Calculated properties

Crystal	Case	Functional	Remark	Result
a free-standing (100) film of 5 cation layers cut from non-polar orthorhombic (Pbcn) ZrO2	indexed on a 5.0 × 5.6 × 5.2 Å cell, bare	r2SCAN+rVV10	not checked against measurements; the Pbcn crystal isn't quite a minimum; it may have no barrier to the lower form; only metastable	spacing between cation layers 1 and 2 (counted from the surface, mean of both faces) 2.253 Å; spacing between cation layers 2 and 3 (counted from the surface, mean of both faces) 2.588 Å
amorphous HfO2 surface at a coverage of 6.7 OH per nm²	O atom (bonded to C, and to 2 Hf of the surface) of intact adsorbed butanal, coverage 0.84 per nm²	HSE06 ΔSCF on r2SCAN+rVV10 geometries	not checked against measurements; one small patch, and a learned potential made the glass; a bond of the surface opens	core-level O 1s binding-energy shift (relative to O bonded to C in gaseous butanal) -2.31 eV
the reaction Ru(acac)2(CO)2(g) + 19/3 O3(g) → Ru(s) + 6 CO2(g) + 6 CO(g) + 7 H2O(g)	acac: acetylacetonate	ωB97M(2) with measured sublimation enthalpies	the same calculation in ωB97M-V missed its lab check	reaction enthalpy at 298 K -48.08 eV
interstitial O in amorphous InGaZnO4	at a site where it rests at charge 0 as a peroxide ion, with O bonded to In at 2.12 Å, In at 2.16 Å, and O bonded to In at 2.11 Å, Fermi level at the conduction band minimum, against ½O2	HSE06	a learned potential made the glass; not checked against measurements, and a related check on crystals missed; one site in one model	formation energy (charge 0) 0.93 eV; formation energy (charge -2) -1.21 eV